## Ca2LaAgF8 in I4/mmm, No. 139
r2SCAN results
average volume per atom: 14.6 Å3/atom